rev-vdW-DF2 predicts that Sn2SrN2 [R-3m, rhombohedral] has a bulk modulus of 42 GPa.